Calculated properties

Crystal & Symmetry & Case & Theory & Mean density of states in a window of roughly ±0.4 eV centred on E_F [states/eV per atom] \\
\hline
ordered Hf0.75Ti0.25Se2 & P-3m1 & neutral titanium self-interstitial, 36-atom cell & rVV10 & 0.393 \\